First-principles data

compound & symmetry & system & theory & remark & result \\
\hline
ScGe3O6H3 & R3m & at a pressure of 1.5 GPa & BLYP & - & hole effective mass (harmonic mean over directions) 3.613 m₀ \\
C10H8BrNO2S & P-1 & - & HSE06+D3 & doubtful & hole effective mass (harmonic mean over directions) 2.891 m₀ \\
Cd5Be3S7Te & Cm & -1% uniaxial strain along [010] & DFT-PBEsol & - & hole effective mass (harmonic mean over directions) 0.506 m₀; E_strain 0.523 meV atom⁻¹; axial stress under uniaxial loading (tensile positive) -0.684 GPa \\
NaNbO3 & Pm-3m & - & TASK & doubtful & hole effective mass (harmonic mean over directions) 1.571 m₀ \\